First-principles data

Formula & Space group & Functional & N$_{v}$*K* for holes (HSE06) & Smallest principal hole effective mass (HSE06) [m_e] & Largest principal hole effective mass (HSE06) [m_e] & Minimum same-k energy spacing between the topmost valence band and the next near the valence band maximum in HSE06 [eV] & Assured valence-band Fermi surface complexity factor N$_{v}$*K* from HSE06 & Assured DOS mass m$_{d}$* for holes from HSE06 [m_e] \\
\hline
InAlP$_{2}$ & P-4m2 & HSE06 & 1.2 & 0.48 & 0.58 & 0.05 & 1.2 & 0.59 \\
HgCd$_{3}$Se$_{4}$ & P-43m & HSE06 & 1.8 & 0.67 & 0.67 & 0.00 & 1.8 & 1.00 \\
arsenopyrite-type RuSbTe & - & HSE06 & 1.8 & 0.59 & 0.76 & 0.06 & 1.7 & 0.94 \\
CuHg$_{2}$BSe$_{4}$ & I-4 & HSE06 & 0.6 & 0.62 & 0.70 & 0.08 & 0.6 & 0.45 \\